Calculated properties

Within r²SCAN, PrSmO2Cl2 [P4mm] is found to have a formation energy of -3.4 eV/atom.

Within r²SCAN, Au3Sc [Pmmn] is found to have an interband ε2 (0.5 eV) of 71, an interband ε2 (0.75 eV) of 40, an interband ε2 (1 eV) of 26, an interband ε2 (1.25 eV) of 18, an interband ε2 (1.5 eV) of 19 and an interband ε2 (2 eV) of 15.

ScCuLa2S5 [Pnma] was studied in r²SCAN, where its quadrupole coupling size (Sc) equals 6.46 MHz and its highest NQR line (Sc) equals 1.34 MHz.

Within r²SCAN+rVV10, Na2Pb2InBr7 [Imm2] is found to have an energy above hull of 73 meV/atom, a cohesive energy of 2.97 eV/atom, a density of 4.54 g/cm³ and a formation energy with spin-orbit coupling of -1.136 eV/atom.